DFT results

Compound & Symmetry & Method & Formation energy from the elements [eV/atom] \\
\hline
ZnAgBa & P6̄m2 & r2SCAN & -0.25 \\